First-principles data

NbTaMo4 [Cmmm], +3% shear strain between [100] and [001]
functional: PET-OMat-S (machine-learned potential)
energy relative to the unstrained structure: 5.586 meV/atom
τ: 3.619 GPa